Simulation summary

reactant complex (RC) of the protolysis WO2Cl2(g) + CH3CH2OH(g) → WO2(CH3CH2O)Cl(g) + HCl(g), 2S+1 = 1
functional: ωB97X-D3(BJ)
W-Cl distance (bond that the reaction breaks): 2.35 Å
W-Cl Mayer bond order (bond that the reaction breaks): 0.89
H-O distance (bond that the reaction breaks): 0.97 Å
H-O Mayer bond order (bond that the reaction breaks): 0.93
W-O distance (bond that the reaction forms): 2.24 Å
W-O Mayer bond order (bond that the reaction forms): 0.35

gas-phase formation of WH(O)2Cl and GeH3Cl from WO2Cl2 and GeH4 via ligand exchange
functional: ωB97X-D3(BJ)
W-Cl distance (reacting bond in the first reactant): 2.25 Å
W-Cl Mayer bond order (reacting bond in the first reactant): 1.09
Hirshfeld charge on the W in the first reactant: 0.78 e
Ge-H distance (reacting bond in the second reactant): 1.53 Å
Ge-H Mayer bond order (reacting bond in the second reactant): 0.96
Hirshfeld charge on the Ge in the second reactant: 0.24 e

gas-phase WH3Cl3 + SiH4 ligand-exchange product complex before dissociation into WH4Cl2 and SiH3Cl, 2S+1 = 1
functional: ωB97X-D3(BJ)
W-Cl distance (bond that the reaction breaks): 2.68 Å
W-Cl Mayer bond order (bond that the reaction breaks): 0.35
Si-H distance (bond that the reaction breaks): 2.55 Å
Si-H Mayer bond order (bond that the reaction breaks): 0.03
W-H distance (bond that the reaction forms): 1.67 Å
W-H Mayer bond order (bond that the reaction forms): 0.92